HgSnBi2 in Pm-3m, no. 221 by DFT (LDA) (remark: doubtful: it includes the strain energy of another functional's geometry) → E_form 0.11 eV atom⁻¹
Y2CuInO5 in P3m1, no. 156 by r2SCAN+rVV10 → E_form -2.52 eV atom⁻¹
CsRbAg2SSe in Amm2, no. 38 by DFT-r2SCAN → E_form -0.80 eV atom⁻¹
Sc4Ag2MgAl in R-3m, no. 166 by DFT-HSE06 (remark: doubtful: it includes the strain energy of another functional's geometry) → E_form -0.27 eV atom⁻¹
Ru3Co3Ni in I4mm, no. 107 by DFT-PBEsol → E_form 0.15 eV atom⁻¹
AuCu4Mg3Zn in Fmm2, no. 42 by DFT-r2SCAN → E_form -0.12 eV atom⁻¹
MgCdHg4S2Se4 in P1, no. 1 by DFT-r2SCAN → E_form -0.54 eV atom⁻¹
Ti4IrNiAl6 in Imm2, no. 44 by OFR2 (remark: doubtful: it includes the strain energy of another functional's geometry) → E_form -0.53 eV atom⁻¹
CaLa2O4 in Fd-3m, no. 227 by PBEsol+D3 (remark: doubtful: it includes the strain energy of another functional's geometry) → E_form -3.20 eV atom⁻¹
YPt2B2C in I4/mmm by mBEEF (remark: doubtful: it includes the strain energy of another functional's geometry) → E_form -0.74 eV atom⁻¹
Mo3Ir2NiSi3 in P3m1, no. 156 by DFT (LDA) → E_form 0.00 eV atom⁻¹
NaInPH in P63mc, no. 186 by DFT-PBEsol → E_form -0.23 eV atom⁻¹
La3Cd2Sn2 in Immm by MS-PBEl (remark: doubtful: it includes the strain energy of another functional's geometry) → E_form -0.65 eV atom⁻¹
Mg2Ni2Si3 in C2/m, no. 12 by GAM → E_form -0.33 eV atom⁻¹
YSiGe in P6/mmm, no. 191 by r2SCAN+SOC → E_form -0.51 eV atom⁻¹
TaZr2TiN2 in Amm2, no. 38 by mBEEF → E_form -1.20 eV atom⁻¹
C6H2Cl4 in P21/c, no. 14 by rVV10 → E_form -0.19 eV atom⁻¹
Ti2STe3 in Pm, no. 6 by rev-vdW-DF2 → E_form -0.91 eV atom⁻¹
Ta2V3N5 in P-6m2, no. 187 by DFT-r2SCAN → E_form -1.31 eV atom⁻¹
K2Cd in P6/mmm, no. 191 by DFT-r2SCAN → E_form 0.11 eV atom⁻¹
HfZrSi2O8 in P-42m, no. 111 by RPA@r2SCAN → E_form -2.80 eV atom⁻¹
Fe2Co3Al in P-3m1, no. 164 by DFT-PBEsol → E_form -0.24 eV atom⁻¹
Ti6GaSi in P-6m2, no. 187 by MS2 → E_form -0.39 eV atom⁻¹
Pd3GeSe5 in R3 by DFT-HSE06 (remark: doubtful: it includes the strain energy of another functional's geometry) → E_form -0.27 eV atom⁻¹
SrCaPd2Ga4Si2 in C2, no. 5 by DFT-r2SCAN → E_form -0.61 eV atom⁻¹
Ga2AlSb3 in Cm by PBEsol+D3 (remark: doubtful: it includes the strain energy of another functional's geometry) → E_form -0.11 eV atom⁻¹
FeGe2 in P4/mmm, no. 123, in the ferromagnetic phase by MS0 (remark: doubtful) → E_form -0.06 eV atom⁻¹
Sc2IrAgAl4 in Amm2, no. 38 by DFT (LDA) (remark: doubtful: it includes the strain energy of another functional's geometry) → E_form -0.66 eV atom⁻¹
TaW6Al in P4/mmm, no. 123 by DFT-HSE06 (remark: doubtful: it includes the strain energy of another functional's geometry) → E_form 0.06 eV atom⁻¹
Ga3AlN2As2 in Pm by LAK (remark: doubtful: it includes the strain energy of another functional's geometry) → E_form -0.28 eV atom⁻¹
Co2PdSi2 in P3m1 by BEEF-vdW (remark: doubtful: it includes the strain energy of another functional's geometry) → E_form -0.06 eV atom⁻¹
GaNbO4 in P2/c by TPSS (remark: doubtful: it includes the strain energy of another functional's geometry) → E_form -2.37 eV atom⁻¹